First-principles data

Crystal; Space group; Theory; Energy of the lowest opposite-spin conduction state above the conduction band minimum [eV]; Splitting between the lowest and next conduction bands at the conduction band minimum [eV]; Smallest energy separation to the next band among states near the valence band maximum [eV]; Minimum eigenvalue of the hole effective-mass tensor [mₑ]; Highest hole effective mass in any crystal direction [mₑ]; abs(Ev↑ − Ev↓) [eV]
HfN2Zn; P3m1, No. 156; a calculation of effective masses (r2SCAN on HSE06's structure, without spin-orbit coupling); 0.00; 1.97; 0.00; 0.44; 1.65; 0.00
BaLu2O4; Pnma; a calculation of effective masses (r2SCAN on HSE06's structure, without spin-orbit coupling); 0.00; 0.72; 0.00; 2.45; 3.31; 0.00